Computed values

r²SCAN ΔSCF on r²SCAN+rVV10 geometries run on bare Rh(111), surface Rh atom (bonded to H and 9 Rh; level with the adsorbate-free surface's top heavy atom; one of 4 alike) beside reacted Si2H6 (split into H2Si2 (on Rh) and 4 × H (on Rh)), coverage 1.01 per nm² (remark: its lab check passed, but had no case like this; other products may be lower) finished: Rh 3d5/2 XPS peak position on a Fermi-referenced binding-energy scale calibrated with one measured line = 306.77 eV, Rh 3d5/2 core-level shift with respect to the substrate line = -0.45 eV, Rh 3d5/2 BE shift from the substrate line (initial-state part only) = -0.47 eV, final-state relaxation term in BE(Rh 3d5/2) − BE(substrate Rh 3d5/2) = 0.02 eV